DFT results

Ca$_{2}$IrCuN$_{2}$ in No. 47 / GGA-PBEsol / ΔH$_{f}$: -0.63 eV per atom
Sc$_{3}$LiIn$_{3}$Si$_{2}$ in No. 189 / r2SCAN+D3(BJ)-ATM+SOC / ΔH$_{f}$: -0.51 eV per atom
Ru$_{2}$AlGa in No. 123 / LDA / ΔH$_{f}$: -0.49 eV per atom
Ta2NbWCu2 in Cmmm / HSE / ΔH$_{f}$: 0.11 eV per atom
Zr$_{2}$Pt$_{2}$GeSi in No. 160 / LDA (remark: doubtful: it includes the strain energy of another functional's geometry) / ΔH$_{f}$: -1.05 eV per atom
CuAu3Sn4Sb4 in P-43m / r2SCAN+rVV10 (remark: doubtful: it includes the strain energy of another functional's geometry) / ΔH$_{f}$: 0.04 eV per atom
MoZnB4 in Immm / LDA (remark: doubtful: it includes the strain energy of another functional's geometry) / ΔH$_{f}$: -0.02 eV per atom
Al$_{2}$Si$_{2}$O$_{7}$ in No. 12 / r²SCAN / ΔH$_{f}$: -3.08 eV per atom; vs experiment: Al2Si2O7 (metakaolinite): formation enthalpy -792.7 kcal/mol, or -3.125 eV/atom (298 K)